the Ta-doped (112̄4)[11̄00] symmetric tilt grain boundary in hcp Ru (with 1.55 solute atoms per square nanometre) was studied in PBEsol (remark: the same calculation in r2SCAN missed its lab check), where its solute segregation energy from its most stable site in bulk Ru to the most favourable segregation site (negative for exothermic segregation) equals -0.52 eV.